Computed values

## TaHf2S2Se4 (#156)
PET-OMat-S (machine-learned potential) results
remark: doubtful: it includes the strain energy of another functional's geometry
energy of formation: -1.20 eV/atom

## ScAgTe2 (#160)
PBEsol results
energy of formation: -0.76 eV/atom

## Sr2MgLi (#99)
PBEsol results
energy of formation: -0.01 eV/atom

## Mo2InGaO6 (Pm)
HSE06 results
energy of formation: -1.52 eV/atom

## HgZn3SeTeS2 (Pmm2)
LAK results
remark: doubtful: it includes the strain energy of another functional's geometry
energy of formation: -0.67 eV/atom

## Pt2InZn (Pmmm)
PET-OMAD-S (machine-learned potential) results
energy of formation: -0.45 eV/atom

## AgY4Ga3 (P4/mmm)
AM05 results
remark: doubtful: it includes the strain energy of another functional's geometry
energy of formation: -0.57 eV/atom

## TiMoCAs (#186)
PET-MAD-S 1.6 (machine-learned potential) results
energy of formation: -0.65 eV/atom